{"formula": "CH(O)CH2CH2CHCHCH2CH2CH ring adsorbed on Rh(100)", "xc": "rev-vdW-DF2", "shortest O–Rh bond length between adsorbate and surface [Å]": 2.06, "shortest C–Rh bond length between adsorbate and surface [Å]": 2.14, "shortest H–Rh bond length between adsorbate and surface [Å]": 1.75, "O–C bond length in the adsorbate [Å]": 1.43, "longest C-C bond length in the adsorbate [Å]": 1.53, "longest carbon-hydrogen bond length in the adsorbate [Å]": 1.21}